Simulation summary

Crystal, Space group, Case, Method, Remark, Result
intermetallic TaIr₅, No. 65, "(100) surface plane, film 5.8 angstroms in thickness", MACE-MPA-0 (machine-learned potential), -, specific surface energy 3.0 J/m²
TiW₂Si₂C₅, No. 160, "In_Si (site 2 of 2), sublattice concentration 1/8", DFT (r2SCAN), -, ΔE_sub 2.1 eV
Nb₂Zr₂CN, No. 99, "Hf_Zr (next to 1 N), x_Hf = 5.56%", r2SCAN+SOC, -, density of states within about 0.4 eV of the Fermi energy 0.628 states/eV per atom
NaICl₂, No. 194, "(10-10) surface plane, film 3.8 angstroms in thickness", DFT (LDA), doubtful: it includes the strain energy of another functional's geometry, specific surface energy 0.2 J/m²
Sn₂Al₂GaRhSc₃, -, "(010) slab, ~12 Å thick ({10-10} of the parent hexagonal lattice)", hybrid DFT (HSE06), -, density of states within about 0.2 eV of the Fermi energy 0.339 states/eV per atom
Sr4NiPt11Ga16, I4mm, -, rev-vdW-DF2, -, density of states within about 0.4 eV of the Fermi energy 0.433 states/eV per atom
Np, P4/nmm, "Y substituting for Np (site 2 of 2), 1 in 32", DFT (PBEsol), -, ΔE_sub 2.1 eV
intermetallic Nb₃Au₂, No. 139, -, vdW-DF3-opt1, -, density of states within about 0.4 eV of the Fermi energy 0.661 states/eV per atom